Calculated properties

| Crystal | Functional | Remark | Ideal work of separation [J/m^2] |
|---|---|---|---|
| YScO₃(110) with a SrSn₂As₂(0001) overlayer | r²SCAN+rVV10 | this method failed a lab check: work of separation | 0.463 |